First-principles data

ordered MgS₀.₅Se₀.₅ in Cm
functional: DFT (PBE)
hole effective mass (harmonic mean over directions): 0.708 m_e

PtS in P4₂/mmc, ε_biax = -1% in the (001) plane
functional: optB88-vdW
remark: doubtful: the gap is so narrow that the bands may be crossed or inverted
calculated band-gap energy: 0.13 eV
experiment: PtS (tetragonal, B17, P42/mmc): band gap = 0.64 eV (polycrystal, thermal gap, p-type)

GaAl₂BN₄ in Amm2
functional: r²SCAN+D3(BJ)
V/N: 13.5 Å^3/atom

Mg₂AsI in R3m
functional: PBEsol+SOC
calculated minimum direct band gap: 0.540 eV